Simulation summary

formula, space group, method, result
BaPt, "P6_3/mmc, No. 194", DFT (r2SCAN), Voigt–Reuss–Hill shear modulus 18.90 GPa; Young's modulus (Voigt–Reuss–Hill average) 50.81 GPa; single-crystal elastic constant C11 74.06 GPa; single-crystal elastic constant C12 40.55 GPa; single-crystal elastic constant C13 37.88 GPa; single-crystal elastic constant C33 117.7 GPa
ordered Sn0.5Ge0.5O2, "I-4m2, No. 119", DFT (PBEsol), incompressibility 164 GPa